IrLa6S5 in C2/m, No. 12 | r2SCAN+rVV10 | colour CIELAB (L*): 48 | colour CIELAB (a*): 17 | colour CIELAB (b*): -18 | colour CIELAB (C*): 25
GaPtPd in Pnma, No. 62 | r²SCAN | mean interband ε2 from 800 to 2500 nm: 36
Y3RhPt2InGe2 in Amm2 | r²SCAN | states at Fermi level with spin-orbit coupling: 0.43 per eV per atom
Na2InCl5 in Cmcm | r2SCAN+rVV10 shifted to the HSE06 gap | refractive index at 589 nm (along a): 1.67 | refractive index at 589 nm (along b): 1.68 | refractive index at 589 nm (along c): 1.71